N on O's site in amorphous In-Ga-Zn oxide (In:Ga:Zn = 1:2:1), at an O site originally bonded to Zn at 1.93 Å, Zn at 1.94 Å, Zn at 2.01 Å, Ga at 2.02 Å by HISS (remark: a learned potential made the glass; not checked against measurements, and a related check on crystals missed; one site in one model) => O vacancy filling energy relative to ½N2 (q = 0 empty, q = -1 filled, EF at the CBM, negative if exothermic) -0.14 eV, O vacancy filling energy relative to ½N2 (q = +2 empty, q = -1 filled, EF at the CBM, negative if exothermic) -0.42 eV
one F atom replacing one O atom in amorphous In-Ga-Zn oxide (In:Ga:Zn atomic ratio 3:2:1), on O site, pre-defect bond distances to Ga/In/In = 1.84/2.08/2.11 Å by DFT-HSE06 (remark: a learned potential made the glass; not checked against measurements; one site in one model) => O vacancy filling energy relative to ½F2 (q = 0 empty, q = +1 filled, EF at the CBM, negative if exothermic) -4.56 eV, O vacancy filling energy relative to ½F2 (q = +2 empty, q = +1 filled, EF at the CBM, negative if exothermic) -3.93 eV